Task: estimate the r2SCAN meta-GGA result for a Zn atom (bonded to 4 O; 3.01 Å from the defect) at interstitial H (charge -1; as H on metal; nearest metals Zn at 1.7 Å, In at 1.8 Å, Ga at 3.0 Å, Zn at 3.0 Å and Ga at 3.5 Å) in amorphous InGaZnO4 (cooled at 270 K/ps) (remark: such values missed their lab check; a learned potential made the glass; usually not the lowest form at this charge).
Answer: C_Q(⁶⁷Zn) -28.3 MHz and quadrupolar asymmetry parameter η_Q 0.83

Task: estimate the r2SCAN meta-GGA result for a Zn atom (bonded to 4 O; 2.62 Å from the defect) at interstitial H (charge -1; as a hydroxyl; nearest metals Ga at 2.4 Å, In at 2.4 Å, Zn at 2.6 Å, In at 2.8 Å and In at 3.1 Å) in amorphous oxide with a metal composition of In:Ga:Zn = 10:1:1 (remark: such values missed their lab check; a learned potential made the glass; metals trap two of the electrons, and in HSE06 such forms are almost never as stable as charge +1; includes a lasting rearrangement of the glass).
Answer: C_Q(⁶⁷Zn) 10.5 MHz and quadrupolar asymmetry parameter η_Q 0.35

Q: What does r2SCAN meta-GGA give for a Zn atom (bonded to 4 O at 1.87 to 2.04 Å) in amorphous Ga-Zn oxide (Ga:Zn = 1:5) (defect-free, quenched sample 2) (remark: such values missed their lab check; a learned potential made the glass)?
A: The C_Q(⁶⁷Zn) is -18.6 MHz and the quadrupolar asymmetry parameter η_Q is 0.71.

Task: estimate the HSE06 on r2SCAN geometries result for a Zn atom (bonded to 4 O; 3.47 Å from the defect) at interstitial H (charge -1; as a hydroxyl; nearest metals Zn at 2.3 Å, Zn at 2.4 Å, In at 2.7 Å, In at 2.7 Å and In at 3.1 Å) in amorphous oxide with a metal composition of In:Ga:Zn = 5:1:6 (remark: such values missed their lab check; a learned potential made the glass; metals trap two of the electrons, and in HSE06 such forms are almost never as stable as charge +1; includes a lasting rearrangement of the glass).
Answer: C_Q(⁶⁷Zn) 20.0 MHz

Task: estimate the r2SCAN meta-GGA result for a Zn atom (with a share of the trapped electrons; neighbours O at 1.98, 2.06 and 2.15 Å; nearest metal Zn at 2.44 Å; 1.75 Å from the defect) at an O vacancy holding one H (charge -1; as H on metal; the missing O was bonded to 4 Zn; nearest metals Zn at 1.3 Å, Zn at 1.7 Å, Zn at 1.7 Å, Zn at 2.8 Å and In at 3.3 Å) in indium zinc oxide (amorphous, 1 In per 3 Zn) (remark: such values missed their lab check; a learned potential made the glass; it may ionize in a larger cell; metals trap two of the electrons, and in HSE06 such forms are almost never as stable as charge +1; includes a lasting rearrangement of the glass).
Answer: C_Q(⁶⁷Zn) -21.5 MHz and quadrupolar asymmetry parameter η_Q 0.40

Task: estimate the LAK on r2SCAN geometries result for a Zn atom (bonded to 4 O; 3.65 Å from the defect) (the higher in coupling of 2 such) at an O vacancy holding two H (charge +2; as one H on metal and a hydroxyl; the missing O was bonded to 2 Ga and 2 Zn; nearest metals Ga at 1.8 Å, Zn at 2.6 Å, Zn at 2.9 Å, Ga at 3.0 Å and Zn at 3.1 Å) in gallium zinc oxide (amorphous, 1 Ga per 1 Zn) (remark: such values missed their lab check; a learned potential made the glass).
Answer: C_Q(⁶⁷Zn) -10.6 MHz

Task: estimate the HSE06 on r2SCAN geometries result for a Zn atom (bonded to 4 O; 3.15 Å from the defect) at interstitial H (charge -1; as a hydroxyl; nearest metals Zn at 2.4 Å, Zn at 2.4 Å, Zn at 2.6 Å, In at 2.6 Å and In at 2.7 Å) in amorphous In-Ga-Zn oxide (In:Ga:Zn = 3:1:2) (remark: such values missed their lab check; a learned potential made the glass; it may ionize in a larger cell; metals trap two of the electrons, and in HSE06 such forms are almost never as stable as charge +1).
Answer: C_Q(⁶⁷Zn) 8.8 MHz

Task: estimate the HSE06 on r2SCAN geometries result for a Zn atom (bonded to 5 O; to 4 O without the defect; 3.36 Å from the defect) at an O vacancy holding one H (charge +1; as H on metal; the missing O was bonded to 1 In, 1 Ga and 2 Zn; nearest metals Zn at 1.8 Å, Zn at 2.1 Å, In at 2.5 Å, Ga at 2.9 Å and Zn at 3.4 Å) in amorphous oxide with a metal composition of In:Ga:Zn = 4:2:3 (remark: such values missed their lab check; a learned potential made the glass).
Answer: C_Q(⁶⁷Zn) 43.6 MHz